Calculated properties

[r2SCAN+rVV10] amorphous Zn2SiO4, reaction Si-O + CH3OH → Si-OCH3 + H-O of one molecule with one Si-O bond, at one 1.58 Å bond picked for a low transition state, with the attacked Si bonded to 4 O, and the leaving O to 1 Si and 1 Zn at an angle of 136° to the bond, in the product (remark: a learned potential made the glass; other bonds change too; the attacked bond doesn't fully break): distance between the attacked Si and the leaving O = 1.82 Å, distance of the molecule's oxygen atom from the attacked silicon atom = 1.82 Å, O(molecule)–H(transferred) distance = 3.04 Å, leaving O–transferred H separation = 0.97 Å
[r2SCAN+rVV10] α-cristobalite SiO2(101) with 4.9 single silanols per nm², band of the rock of SiH3 bonded to O (2 modes per cell) at the reacting site after the step Hf-O-H* + SiH3(NiPr2) → Hf-O-SiH3* + HNiPr2 (earlier: HfCl4 binds at O-H and loses Cl as HCl, then H2O replaces the grafted group's Cl with OH, releasing HCl (three times)), 1.6 nm² cell (remark: the product may have lower forms): band composition (share of the assigned motion) = 78 %
[r2SCAN molecular dynamics] p(2×2)-reconstructed Si(100) (initially bare, buckled dimers) after an uptake of 13.5 F atoms nm⁻², one impact of a neutral 25 eV Xe atom, normal incidence, aimed 0.1 Å from the highest Si atom, on a line passing 1.30 Å from F 0.8 Å above the top and 1.50 Å from F 0.6 Å above the top, slab at 0 K, depth measured below the host's highest atom, negative above it (remark: one trajectory, not a mean): ΔPE at 592.7 fs = 9.00 eV
[r2SCAN+rVV10//rev-vdW-DF2] N₂O* → NO* + N*, Ru(0001), 3.1 Me-amd nm⁻² precoverage, 1.59 nm² cell, Me-amd: N,N'-dimethylacetamidinate (remark: the same calculation in rev-vdW-DF2 missed its lab check on clean surfaces' barriers): barrier height from the adsorbed reactant to the transition state = 0.27 eV, energy of the activated complex relative to the reactant in the gas phase = -1.22 eV
[LAK on r2SCAN geometries] amorphous InGaZnO_x (In/Ga/Zn molar ratio 1/3/6), Zn atom (bonded to 4 O at 1.91 to 2.33 Å), undefected host, quenched structure no. 7 (remark: such values missed their lab check; a learned potential made the glass): ⁶⁷Zn C_Q = 33.7 MHz
[r2SCAN+rVV10 with HSE06 band edges] orthorhombic diantimony triselenide, titanium interstitial (Tiᵢ), growth conditions chosen to minimise the dopant's formation energy, Ti chemical potential -2.97 eV referenced to the element (remark: a lower state may be missing; not checked against measurements): formation energy at the VBM for charge state -2 = 4.86 eV, defect formation energy at mid-gap = 1.43 eV
[HSE06 ΔSCF on r2SCAN+rVV10 geometries] clean Cu₂O(111) slab, Al atom (in C4H10Al; bonded to 2 C, and to 2 O of the surface) of reacted AlEt3 (split into C4H10Al (on Cu and O) and C2H5O (with O from the slab, with no bond to the surface)), at a coverage of 0.81/nm² (remark: its lab check passed, but had no case like this; another termination may be more stable; the surface is metastable, as it has a lower form; its calibration, in a metal, may not carry over; other products may be lower): BE(Al 2p3/2) relative to E_vac of the surface prior to adsorption (single-line experimental calibration) = 78.35 eV
[ωB97M-V/SMD//B3LYP-D4 with 12 explicit outer waters and a learned potential's vibrations] the aqueous conversion of [Mn(C2H3O2)(OH)(H2O)4] (octahedral, sextet, ligand bound by 1 carboxyl O) to [Mn(C2H3O2)(OH)(H2O)3] (octahedral, sextet, ligand bound by 2 carboxyl O), balanced by liquid water; ligand, in any protonation state: acetate (remark: not checked against measurements; unsure by about 10 kJ/mol): standard Gibbs free energy change at 25 °C = 10.0 kJ mol⁻¹
[PBEsol] rock-salt MgO with 6 Be for Mg in 16 formula units, one quasi-random cell, stress-free, space group P1, pseudocubic axes a ≤ b ≤ c (remark: not checked against measurements; the rock-salt cell is probably only metastable; the rock-salt cell is far from its ideal form): largest absolute difference between a cell angle and 90° = 7.1 degrees
[ωB97M-V/SMD//B3LYP-D4 with no outer waters] aqueous [Ru(NO3)2(OH)(H2O)3], octahedral, doublet, ligand bound by 2 O; ligand, in any protonation state: nitrate: highest occupied molecular orbital (HOMO) energy = -9.457 eV, energy of the lowest unoccupied molecular orbital (which may be diffuse) = -0.913 eV, ΔE_solv (continuum model) = -151.4 kJ mol⁻¹, electric dipole moment (μ) = 14.77 D
[r2SCAN] iridium(IV) oxide (IrO₂) [P4₂/mnm], rutile-type, tension parallel to [001] (other stress components fully relaxed) (remark: run without spin, though a magnetic state lies lower at the highest stress): volume strain ε_V in tension at ε = 1% = 0.3 %, volume strain ε_V in tension at ε = 2.5% = 0.9 %, volume strain ε_V in tension at ε = 5% = 2.0 %, volume strain ε_V in tension at ε = 7.5% = 3.3 %, volume strain ε_V in tension at ε = 10% = 4.8 %, volume strain ε_V in tension at ε = 12.5% = 6.3 %
[r2SCAN] ferroelectric LiNbO3 [R3c], interstitial Fe (remark: a lower state may be missing): number of unpaired spins in charge state +6 = 2, number of unpaired spins in charge state -2 = 4, Fe local moment for q = +6 (PAW sphere) = 2.54 μ_B, Fe local moment for q = -2 (PAW sphere) = 3.04 μ_B
[r2SCAN+rVV10//rev-vdW-DF2] the reaction cyclo[C(CH3)(SiH2)CHCHCHCH]* → cyclo[C(CH3)(SiH)CHCHCHCH]* + H* on Sc/Si-terminated ScSi(010) (axes c < a < b) (remark: the same calculation in rev-vdW-DF2 missed its lab check): barrier height from the adsorbed reactant to the transition state = 0.59 eV
[harmonic transition-state theory on RPBE//rev-vdW-DF2] reaction RhCl(CO)2* + Al* → Rh(CO)2* + AlCl* on Al/Rh-terminated RhAl(110) precovered with 15.8 Al per nm², slab area 1.01 × 10⁻¹⁴ cm² per cell (remark: the surface itself rearranges; a bond is so stretched that an adsorbate may be little more than its pieces; an adsorbed state may be short-lived; it may split as it lands; no saddle, as the path falls straight to the products; may be too fast, as any rise to the separated fragments isn't counted): log10 of the forward rate constant in s⁻¹ at 200 °C, per site at unit coverages = 13.0, log10 of the forward rate constant in s⁻¹ at 300 °C, per site at unit coverages = 13.1, log10 of the forward rate constant in s⁻¹ at 400 °C, per site at unit coverages = 13.1
[r2SCAN] amorphous InGaZnO_x (In/Ga/Zn molar ratio 10/1/1), O atom (bonded to 1 In, 1 Ga and 1 Zn; 1.82 Å from the defect) at an O vacancy (charge +2; the missing O was bonded to 3 In and 1 Ga; nearest metals Ga at 2.0 Å, In at 2.3 Å, In at 2.4 Å, In at 2.9 Å and In at 3.5 Å) (remark: such values missed their lab check; a learned potential made the glass; includes a lasting rearrangement of the glass): ¹⁷O QCC (C_Q) = 4.16 MHz, electric field gradient asymmetry parameter = 0.19
[HSE06 on r2SCAN+rVV10 geometries] sphalerite-type ZnO with S on 2.08% of the anion positions, relaxed lattice, Zn₄₈O₄₇S simulation cell (remark: not checked against measurements): valence band top measured from that of the wurtzite phase, using anion alignment = -0.03 eV, E_CBM − E_CBM(wurtzite), aligned at the anions = -0.11 eV